First-principles data

At the r2SCAN level, one N atom replacing one O atom in a-InGaZnO₄ (at an O site originally bonded to Ga at 1.93 Å, Zn at 1.95 Å, Ga at 1.97 Å) (remark: a learned potential made the glass; not checked against measurements, and a related check on crystals missed; a single hole may be bound too weakly; one site in one model) shows a (0/-) charge transition level below the CBM of -0.01 eV and a (0/-) charge transition level above the VBM of 1.55 eV.